First-principles data

ωB97X-D3(BJ) predicts that gaseous OsBr2⁻ (quartet, anion of: osmium dibromide) has a Hirshfeld charge on the Os atom of -0.25 e, a Hirshfeld charge on each Br atom of -0.37 e, a Hirshfeld spin population on the Os atom of 2.69 and a Hirshfeld spin population on each Br atom of 0.15.
ωB97X-D3(BJ) predicts that gaseous OsO4⁻ (doublet, anion of: osmium tetroxide) has a Hirshfeld charge on the Os atom of 0.68 e, a Hirshfeld charge on each O atom of -0.42 e, a Hirshfeld spin population on the Os atom of 0.53 and a Hirshfeld spin population on each O atom of 0.12.